DFT results

1. CdZn$_3$STe$_3$ [Amm2]: HSE06 E$_{form}$ -0.65 eV/atom